Task: estimate the r2SCAN result for SrLa4ON4 (I4/m).
Answer: principal EFG component V_zz at the Sr site 2.58 ×10²¹ V/m², (V_xx − V_yy)/V_zz at the Sr site 0.00, absolute value of eQV_zz/h at the strontium nucleus 19.0 MHz, maximum strontium nuclear quadrupole resonance (NQR) frequency 3.17 MHz, principal EFG component V_zz at the La site 9.47 ×10²¹ V/m² and (V_xx − V_yy)/V_zz at the La site 0.55

Task: estimate the r2SCAN result for MoFe4Rh (F-43m).
Answer: principal EFG component V_zz at the Mo site 0.00 ×10²¹ V/m², principal EFG component V_zz at the Fe site -5.34 ×10²¹ V/m², (V_xx − V_yy)/V_zz at the Fe site 0.00 and principal EFG component V_zz at the Rh site 0.00 ×10²¹ V/m²

Q: What does r2SCAN+rVV10 give for B3N3H3F3 (R-3c)?
A: The principal EFG component V_zz at the B site is 2.52 ×10²¹ V/m², the (V_xx − V_yy)/V_zz at the B site is 0.75, the absolute value of eQV_zz/h at the boron nucleus is 2.47 MHz, the maximum boron nuclear quadrupole resonance (NQR) frequency is 1.35 MHz, the principal EFG component V_zz at the N site is 3.62 ×10²¹ V/m² and the (V_xx − V_yy)/V_zz at the N site is 0.95.

Task: estimate the r2SCAN result for TlGaMo2O8 (P-3m1).
Answer: principal EFG component V_zz at the Mo site 1.91 ×10²¹ V/m², (V_xx − V_yy)/V_zz at the Mo site 0.00, absolute value of eQV_zz/h at the molybdenum nucleus 1.02 MHz and maximum molybdenum nuclear quadrupole resonance (NQR) frequency 0.305 MHz

Task: estimate the r2SCAN result for MgAg3Au (Cmcm).
Answer: principal EFG component V_zz at the Mg site 0.41 ×10²¹ V/m², (V_xx − V_yy)/V_zz at the Mg site 0.15, absolute value of eQV_zz/h at the magnesium nucleus 1.98 MHz and maximum magnesium nuclear quadrupole resonance (NQR) frequency 0.590 MHz

Q: What does r2SCAN give for YZr3 (P-6m2)?
A: The principal EFG component V_zz at the Y site is -4.17 ×10²¹ V/m² and the (V_xx − V_yy)/V_zz at the Y site is 0.00.

Q: What does r2SCAN give for La3Rh4Pb13 (Pm-3n)?
A: The principal EFG component V_zz at the La site is 7.13 ×10²¹ V/m², the (V_xx − V_yy)/V_zz at the La site is 0.00, the absolute value of eQV_zz/h at the lanthanum nucleus is 35.5 MHz, the maximum lanthanum nuclear quadrupole resonance (NQR) frequency is 7.62 MHz, the principal EFG component V_zz at the Rh site is 2.82 ×10²¹ V/m² and the (V_xx − V_yy)/V_zz at the Rh site is 0.00.

Task: estimate the r2SCAN result for SrCu2Ga (R-3m).
Answer: principal EFG component V_zz at the Sr site -7.56 ×10²¹ V/m², (V_xx − V_yy)/V_zz at the Sr site 0.00, absolute value of eQV_zz/h at the strontium nucleus 55.8 MHz, maximum strontium nuclear quadrupole resonance (NQR) frequency 9.29 MHz, principal EFG component V_zz at the Cu site 6.39 ×10²¹ V/m² and (V_xx − V_yy)/V_zz at the Cu site 0.00

Task: estimate the r2SCAN+rVV10 result for La6As2PS3 (C2/m).
Answer: principal EFG component V_zz at the As site 1.20 ×10²¹ V/m², (V_xx − V_yy)/V_zz at the As site 0.07, absolute value of eQV_zz/h at the arsenic nucleus 9.05 MHz, maximum arsenic nuclear quadrupole resonance (NQR) frequency 4.53 MHz, principal EFG component V_zz at the P site 0.50 ×10²¹ V/m² and (V_xx − V_yy)/V_zz at the P site 0.04

Q: What does r2SCAN give for BaPdIn2Si (I4mm)?
A: The principal EFG component V_zz at the Si site is -1.16 ×10²¹ V/m² and the (V_xx − V_yy)/V_zz at the Si site is 0.00.

Task: estimate the r2SCAN result for CaAu4In (Cmmm).
Answer: principal EFG component V_zz at the Ca site -0.67 ×10²¹ V/m², (V_xx − V_yy)/V_zz at the Ca site 0.18, absolute value of eQV_zz/h at the calcium nucleus 0.658 MHz, maximum calcium nuclear quadrupole resonance (NQR) frequency 0.141 MHz, principal EFG component V_zz at the In site 0.89 ×10²¹ V/m² and (V_xx − V_yy)/V_zz at the In site 0.57

Task: estimate the r2SCAN result for Er3NiAl3Ge2 (P-62m).
Answer: principal EFG component V_zz at the Ni site 1.55 ×10²¹ V/m², (V_xx − V_yy)/V_zz at the Ni site 0.00, absolute value of eQV_zz/h at the nickel nucleus 6.06 MHz, maximum nickel nuclear quadrupole resonance (NQR) frequency 3.03 MHz, principal EFG component V_zz at the Al site -1.69 ×10²¹ V/m² and (V_xx − V_yy)/V_zz at the Al site 0.23

Q: What does r2SCAN+rVV10 give for C18H26N4NiO4 (P-1)?
A: The principal EFG component V_zz at the Ni site is -7.52 ×10²¹ V/m², the (V_xx − V_yy)/V_zz at the Ni site is 0.56, the absolute value of eQV_zz/h at the nickel nucleus is 29.5 MHz and the maximum nickel nuclear quadrupole resonance (NQR) frequency is 15.5 MHz.

Q: What does r2SCAN give for K2ThSi3O9 (P63/m)?
A: The principal EFG component V_zz at the K site is 2.57 ×10²¹ V/m², the (V_xx − V_yy)/V_zz at the K site is 0.00, the absolute value of eQV_zz/h at the potassium nucleus is 3.74 MHz, the maximum potassium nuclear quadrupole resonance (NQR) frequency is 1.87 MHz, the principal EFG component V_zz at the Th site is 6.08 ×10²¹ V/m² and the (V_xx − V_yy)/V_zz at the Th site is 0.00.

Task: estimate the r2SCAN+rVV10 result for Sr3Sn2Bi4 (C2/c).
Answer: principal EFG component V_zz at the Sn site 11.2 ×10²¹ V/m² and (V_xx − V_yy)/V_zz at the Sn site 0.97

Q: What does r2SCAN+rVV10 give for NaHgAuS2 (Pccm)?
A: The principal EFG component V_zz at the Na site is 0.28 ×10²¹ V/m², the (V_xx − V_yy)/V_zz at the Na site is 0.82, the absolute value of eQV_zz/h at the sodium nucleus is 0.707 MHz, the maximum sodium nuclear quadrupole resonance (NQR) frequency is 0.391 MHz, the principal EFG component V_zz at the S site is -3.31 ×10²¹ V/m² and the (V_xx − V_yy)/V_zz at the S site is 0.77.

Task: estimate the r2SCAN result for Tl2ZnSnF6 (R-3).
Answer: principal EFG component V_zz at the Tl site -0.74 ×10²¹ V/m², (V_xx − V_yy)/V_zz at the Tl site 0.00, principal EFG component V_zz at the Zn site -0.29 ×10²¹ V/m², (V_xx − V_yy)/V_zz at the Zn site 0.00, absolute value of eQV_zz/h at the zinc nucleus 0.855 MHz and maximum zinc nuclear quadrupole resonance (NQR) frequency 0.257 MHz

Task: estimate the r2SCAN result for α-NaFeO2-type SrHfN2.
Answer: principal EFG component V_zz at the Sr site -11.9 ×10²¹ V/m², (V_xx − V_yy)/V_zz at the Sr site 0.00, absolute value of eQV_zz/h at the strontium nucleus 88.0 MHz, maximum strontium nuclear quadrupole resonance (NQR) frequency 14.7 MHz, principal EFG component V_zz at the Hf site 9.71 ×10²¹ V/m² and (V_xx − V_yy)/V_zz at the Hf site 0.00

Q: What does r2SCAN give for Ti5Al2C2N (R-3m)?
A: The principal EFG component V_zz at the Al site is -4.31 ×10²¹ V/m², the (V_xx − V_yy)/V_zz at the Al site is 0.00, the absolute value of eQV_zz/h at the aluminum nucleus is 15.3 MHz, the maximum aluminum nuclear quadrupole resonance (NQR) frequency is 4.58 MHz, the principal EFG component V_zz at the C site is 0.50 ×10²¹ V/m² and the (V_xx − V_yy)/V_zz at the C site is 0.00.

Task: estimate the r2SCAN result for Cs2Sn(PO4)2 (P-3).
Answer: principal EFG component V_zz at the P site -2.57 ×10²¹ V/m² and (V_xx − V_yy)/V_zz at the P site 0.00

Q: What does r2SCAN+rVV10 give for Ag5MgCl12 (C2/m)?
A: The principal EFG component V_zz at the Mg site is -0.99 ×10²¹ V/m², the (V_xx − V_yy)/V_zz at the Mg site is 0.18, the absolute value of eQV_zz/h at the magnesium nucleus is 4.74 MHz and the maximum magnesium nuclear quadrupole resonance (NQR) frequency is 1.41 MHz.

Q: What does r2SCAN give for Ni6GeTe2 (I4mm)?
A: The principal EFG component V_zz at the Ge site is -2.38 ×10²¹ V/m², the (V_xx − V_yy)/V_zz at the Ge site is 0.00, the absolute value of eQV_zz/h at the germanium nucleus is 11.3 MHz and the maximum germanium nuclear quadrupole resonance (NQR) frequency is 1.88 MHz.

Q: What does r2SCAN give for Ba2MgAu4In3 (P-4m2)?
A: The principal EFG component V_zz at the Ba site is -1.67 ×10²¹ V/m², the (V_xx − V_yy)/V_zz at the Ba site is 0.24, the absolute value of eQV_zz/h at the barium nucleus is 9.53 MHz, the maximum barium nuclear quadrupole resonance (NQR) frequency is 4.81 MHz, the principal EFG component V_zz at the Mg site is 1.52 ×10²¹ V/m² and the (V_xx − V_yy)/V_zz at the Mg site is 0.00.

Task: estimate the r2SCAN+rVV10 result for C12H12CdCl2N2O2 (P-1).
Answer: principal EFG component V_zz at the N site -4.92 ×10²¹ V/m², (V_xx − V_yy)/V_zz at the N site 0.88, absolute value of eQV_zz/h at the nitrogen nucleus 2.43 MHz, maximum nitrogen nuclear quadrupole resonance (NQR) frequency 2.36 MHz, principal EFG component V_zz at the Cd site 2.64 ×10²¹ V/m² and (V_xx − V_yy)/V_zz at the Cd site 0.75